Computed values

HSE06 run on monoclinic gallium sesquioxide, Sr at the Ga position (Sr_Ga), 6-coordinate Ga site, mean Ga–O bond length 2.00 Å, spin-only moments 1 μB (charge +2) and 2 μB (charge +1) (remark: the same atoms are lower as another defect; the spin is unsure; may be a broken-symmetry spin state; the carrier's state changes on the way, so the curve is extrapolated; the carrier changes its orbital on the way; from an extrapolated curve; such barriers missed their lab check, and real ones can be far lower) finished: height of the crossing point above the initial-state minimum in the configuration coordinate diagram, electron capture at q = +2 = 1.19 eV, non-radiative electron-capture barrier by Marcus theory, starting from charge state +2 = 1.41 eV
HSE06 run on hafnon (hafnium(IV) silicate), Bi at the Hf position (Bi_Hf), total magnetic moment 0 μB for q = +1 and 1 μB for q = 0 (remark: such barriers missed their lab check, and real ones can be far lower) finished: classical barrier to hole trapping by the defect in charge state 0, from configuration-coordinate curves = 0.24 eV, ΔEb for h⁺ capture (Marcus), initial charge state 0 = 0.16 eV
HISS run on beta-trisilicon tetranitride in #176, complex formed by Hf at the Si position and a vacant N site (Hf_Si–Va_N), 3-coordinate N site, mean N–Si bond length 1.73 Å, spin-only moments 1 μB (charge +2) and 0 μB (charge +1) (remark: one charge is never the lowest (negative U); one vibration describes it poorly; such barriers missed their lab check, and real ones can be far lower) finished: classical barrier to hole trapping by the defect in charge state +1, from configuration-coordinate curves = 0.16 eV, ΔEb for h⁺ capture (Marcus), initial charge state +1 = 0.13 eV
r2SCAN run on hexagonal germanium(IV) oxide, N at the O position (N_O), total magnetic moment 1 μB for q = 0 and 0 μB for q = -1 (remark: such barriers missed their lab check, and real ones can be far lower) finished: height of the crossing point above the initial-state minimum in the configuration coordinate diagram, electron capture at q = 0 = 0.06 eV, non-radiative electron-capture barrier by Marcus theory, starting from charge state 0 = 0.06 eV, ΔEb for h⁺ capture (Marcus), initial charge state -1 = 0.56 eV
HSE06 run on tetragonal rutile tin(IV) oxide, C at the O position (C_O), total magnetic moment 0 μB for q = 0 and 1 μB for q = -1 (remark: one charge is never the lowest (negative U); a lower electronic state was found; such barriers missed their lab check, and real ones can be far lower) finished: height of the crossing point above the initial-state minimum in the configuration coordinate diagram, electron capture at q = 0 = 0.00 eV, non-radiative electron-capture barrier by Marcus theory, starting from charge state 0 = 0.00 eV, classical barrier to hole trapping by the defect in charge state -1, from configuration-coordinate curves = 0.56 eV, ΔEb for h⁺ capture (Marcus), initial charge state -1 = 0.50 eV
r2SCAN run on 4H-carborundum, complex formed by S at the C position and H at an interstitial site (S_C–Hᵢ), at a cubic (k) C lattice site, total spin moment 0 μB in the +3 charge state and 1 μB in the +2 charge state (remark: a lower electronic state was found; it has rearranged away from the named sites; one charge is never the lowest (negative U); the pair isn't bound at some charges; one vibration describes it poorly; from an extrapolated curve; such barriers missed their lab check, and real ones can be far lower) finished: height of the crossing point above the initial-state minimum in the configuration coordinate diagram, electron capture at q = +3 = 0.07 eV, non-radiative electron-capture barrier by Marcus theory, starting from charge state +3 = 0.00 eV, ΔEb for h⁺ capture (Marcus), initial charge state +2 = 0.06 eV
HISS run on hexagonal gallium mononitride, complex formed by Mg at the Ga position and Zn at the Ga position (Mg_Ga–Zn_Ga), total magnetic moment 2 μB for q = 0 and 1 μB for q = -1 (remark: from an extrapolated curve; such barriers missed their lab check, and real ones can be far lower) finished: height of the crossing point above the initial-state minimum in the configuration coordinate diagram, electron capture at q = 0 = 1.88 eV, classical barrier to hole trapping by the defect in charge state -1, from configuration-coordinate curves = 0.02 eV, ΔEb for h⁺ capture (Marcus), initial charge state -1 = 0.04 eV
HISS run on c-elemental silicon, complex formed by an Au substitutional and C at an interstitial site (Au_Si–Cᵢ), total magnetic moment 1 μB for q = 0 and 0 μB for q = -1 (remark: the spin is unsure; the same atoms are lower as another defect; may be a broken-symmetry spin state; from an extrapolated curve; such barriers missed their lab check, and real ones can be far lower) finished: height of the crossing point above the initial-state minimum in the configuration coordinate diagram, electron capture at q = 0 = 0.74 eV
r2SCAN run on indium gallium zinc oxide in #10, complex formed by Sn at the In position and interstitial O (Sn_In–Oᵢ), ordered cation arrangement, at the In site with 6 O nearest neighbours, mean distance 2.19 Å, net magnetization 1 μB in charge state 0 and 0 μB in charge state -1 (remark: one charge is never the lowest (negative U); a lower electronic state was found; it has rearranged away from the named sites; the pair isn't bound at some charges; the carrier changes its orbital on the way; one vibration describes it poorly; such barriers missed their lab check, and real ones can be far lower) finished: height of the crossing point above the initial-state minimum in the configuration coordinate diagram, electron capture at q = 0 = 0.38 eV
HSE06 run on HfZrO4 in Pc, S on O's site, on the O site with 2 Hf + 1 Zr neighbours at a mean 2.11 Å, net spin 0 μB at charge +2 and 1 μB at charge +1, in a metastable form at charge +1 (remark: a lower electronic state was found; one charge is never the lowest (negative U); the carrier changes its orbital on the way; one vibration describes it poorly; the host also self-traps holes; such barriers missed their lab check, and real ones can be far lower) finished: classical barrier to hole trapping by the defect in charge state +1, from configuration-coordinate curves = 0.01 eV, ΔEb for h⁺ capture (Marcus), initial charge state +1 = 0.01 eV
r2SCAN run on α-quartz silicon(IV) oxide, Ag at the Si position (Ag_Si), M_tot = 1 μ_B at q = -2, M_tot = 0 μ_B at q = -3, metastable state at q = -3 (remark: an unsure charge correction; one vibration describes it poorly; such barriers missed their lab check, and real ones can be far lower) finished: height of the crossing point above the initial-state minimum in the configuration coordinate diagram, electron capture at q = -2 = 0.01 eV, non-radiative electron-capture barrier by Marcus theory, starting from charge state -2 = 0.02 eV
r2SCAN run on anatase titanium(IV) oxide in #141, vacant Ti site (Va_Ti), total magnetic moment 1 μB for q = -3 and 0 μB for q = -4 (remark: one charge is never the lowest (negative U); such barriers missed their lab check, and real ones can be far lower) finished: height of the crossing point above the initial-state minimum in the configuration coordinate diagram, electron capture at q = -3 = 0.11 eV
DD-r2SCAN run on zinc blende indium monophosphide, Pt at the In position (Pt_In), total magnetic moment 3 μB for q = 0 and 2 μB for q = -1 (remark: the spin is unsure; from an extrapolated curve; such barriers missed their lab check, and real ones can be far lower) finished: height of the crossing point above the initial-state minimum in the configuration coordinate diagram, electron capture at q = 0 = 0.37 eV, classical barrier to hole trapping by the defect in charge state -1, from configuration-coordinate curves = 0.56 eV
HSE06 run on cubic yttrium sesquioxide in #206, Al at the Y position (Al_Y), 6-coordinate Y site, mean Y–O bond length 2.28 Å, spin-only moments 0 μB (charge 0) and 1 μB (charge -1) (remark: such barriers missed their lab check, and real ones can be far lower) finished: height of the crossing point above the initial-state minimum in the configuration coordinate diagram, electron capture at q = 0 = 0.14 eV
r2SCAN run on monoclinic hafnium(IV) oxide in #14, complex formed by N at the O position and Ta at the Hf position (N_O–Ta_Hf), 3-coordinate O site, mean O–Hf bond length 2.08 Å, spin-only moments 0 μB (charge +2) and 1 μB (charge +1) (remark: one charge is never the lowest (negative U); the carrier changes its orbital on the way; one vibration describes it poorly; the host also self-traps holes; such barriers missed their lab check, and real ones can be far lower) finished: classical barrier to hole trapping by the defect in charge state +1, from configuration-coordinate curves = 0.68 eV
DD-r2SCAN run on molybdenite (moly disulfide) in #194, C at the S position (C_S), total magnetic moment 0 μB for q = 0 and 1 μB for q = -1 (remark: from an extrapolated curve; such barriers missed their lab check, and real ones can be far lower) finished: height of the crossing point above the initial-state minimum in the configuration coordinate diagram, electron capture at q = 0 = 0.31 eV, classical barrier to hole trapping by the defect in charge state -1, from configuration-coordinate curves = 1.14 eV
r2SCAN run on zinc blende Si₀.₅Ge₀.₅, complex formed by a vacant Ge site and H at an interstitial site (Va_Ge–Hᵢ), ordered-alloy cell, N↑ − N↓ equivalent to 0 μB with defect charge -1 and 1 μB with defect charge -2 (remark: the same atoms are lower as another defect; the spin is unsure; from an extrapolated curve; such barriers missed their lab check, and real ones can be far lower) finished: classical barrier to hole trapping by the defect in charge state -2, from configuration-coordinate curves = 0.70 eV
HISS run on monoclinic zirconium(IV) oxide in #14, Mg at the Zr position (Mg_Zr), total magnetic moment 1 μB for q = +1 and 0 μB for q = 0 (remark: the same atoms are lower as another defect; the carrier changes its orbital on the way; the host also self-traps holes; from an extrapolated curve; such barriers missed their lab check, and real ones can be far lower) finished: classical barrier to hole trapping by the defect in charge state 0, from configuration-coordinate curves = 0.02 eV
HSE06 run on cubic diindium trioxide, Au at the In position (Au_In), at the In site with 6 O neighbors (average distance 2.19 Å), spin moment 1 μB in the +1 charge state and 0 μB in the 0 charge state, with the +1 charge state in a metastable structure (remark: one charge is never the lowest (negative U); such barriers missed their lab check, and real ones can be far lower) finished: height of the crossing point above the initial-state minimum in the configuration coordinate diagram, electron capture at q = +1 = 0.04 eV, non-radiative electron-capture barrier by Marcus theory, starting from charge state +1 = 0.08 eV
HISS run on cubic diamond (carbon), complex formed by a vacancy and H at an interstitial site (Va_C–Hᵢ), total magnetic moment 2 μB for q = -1 and 1 μB for q = -2 (remark: from an extrapolated curve; such barriers missed their lab check, and real ones can be far lower) finished: height of the crossing point above the initial-state minimum in the configuration coordinate diagram, electron capture at q = -1 = 1.56 eV
r2SCAN run on MgO in Fm-3m, interstitial O, net spin 0 μB at charge 0 and 1 μB at charge -1 (remark: one charge is never the lowest (negative U); such barriers missed their lab check, and real ones can be far lower) finished: classical barrier to hole trapping by the defect in charge state -1, from configuration-coordinate curves = 0.52 eV
DD-r2SCAN run on w-aluminium nitride, W at the Al position (W_Al), total magnetic moment 4 μB for q = -1 and 5 μB for q = -2 (remark: the carrier changes its orbital on the way; such barriers missed their lab check, and real ones can be far lower) finished: height of the crossing point above the initial-state minimum in the configuration coordinate diagram, electron capture at q = -1 = 0.00 eV, non-radiative electron-capture barrier by Marcus theory, starting from charge state -1 = 0.00 eV
r2SCAN run on diamond-cubic germanium in #227, complex formed by an As substitutional and a Bi substitutional (As_Ge–Bi_Ge), total magnetic moment 1 μB for q = +1 and 0 μB for q = 0 (remark: one charge is never the lowest (negative U); it has rearranged away from the named sites; one vibration describes it poorly; from an extrapolated curve; such barriers missed their lab check, and real ones can be far lower) finished: height of the crossing point above the initial-state minimum in the configuration coordinate diagram, electron capture at q = +1 = 0.05 eV, non-radiative electron-capture barrier by Marcus theory, starting from charge state +1 = 0.02 eV, ΔEb for h⁺ capture (Marcus), initial charge state 0 = 0.11 eV
HISS run on alpha-Al2O3 in R-3c, C on O's site, net spin 1 μB at charge +3 and 0 μB at charge +2 (remark: it has rearranged away from the named sites; such barriers missed their lab check, and real ones can be far lower) finished: classical barrier to hole trapping by the defect in charge state +2, from configuration-coordinate curves = 0.19 eV, ΔEb for h⁺ capture (Marcus), initial charge state +2 = 0.18 eV